{"compound": "aluminum nitride (AlN)", "system": "Mg_Al–Ca_Al center, spin-3/2 center with charge +1, near-Cs symmetry", "method": "r2SCAN on HSE06 geometries", "remark": "a state with opposed spins is lower; the ground state is unsure", "net spin on all the Al atoms [electrons]": -0.01, "net spin on all the Ca atoms [electrons]": 0.13, "net spin on all the Mg atoms [electrons]": 0.01, "net spin on all the N atoms [electrons]": 2.87}
{"compound": "α-aluminum oxide", "space_group": "No. 167", "system": "Zn_Al–N_O center, 0 charge state, S = 1, near-C1 symmetry", "method": "HSE06", "net spin on all the Al atoms [electrons]": 0.02, "net spin on all the N atoms [electrons]": 1.55, "net spin on all the O atoms [electrons]": 0.39, "net spin on all the Zn atoms [electrons]": 0.04}
{"compound": "hexagonal germania", "system": "V_O–Al_Ge center, q = 0, S = 1/2, approximately C1 symmetry", "method": "r2SCAN on HSE06 geometries", "net spin on all the Al atoms [electrons]": 0.00, "net spin on all the Ge atoms [electrons]": 0.63, "net spin on all the O atoms [electrons]": 0.37}